Within PBEsol on r²SCAN geometries, Au migration by the vacancy mechanism in Mo2N (I41/amd) (on Mo's site, paired with a vacancy of Mo) (remark: not checked against measurements; the host's order may not be its lowest; the perfect host can distort, which makes this less sure; may not be converged with the cell's size) is found to have a binding energy of the solute–vacancy pair (positive values mean binding) of 0.83 eV.